Simulation summary

## a (001) superlattice of perovskite BaTiO3 and BaZrO3, 2 and 2 cation planes in turn, stress-free, space group Pnc2
r2SCAN+rVV10 results
remark: not checked against measurements
largest displacement of O from its ideal site: 0.18 Å